| Crystal | System | Functional | Remark | ΔE relative to the AbbA BcA configuration [meV per unit cell] | Interlayer separation measured between the facing planes of atoms [Å] | Electrostatic potential offset between vacuum plateaus (top minus bottom) [mV] |
|---|---|---|---|---|---|---|
| parallel bilayer of MgCl2 on GaS midway between AbbA BcA and AbbA CaB stacking | atomic planes listed from the bottom, A/B/C for anions, layers strained to share one in-plane unit cell | r2SCAN+rVV10 | not checked against measurements | 10.83 | 3.280 | 81.6 |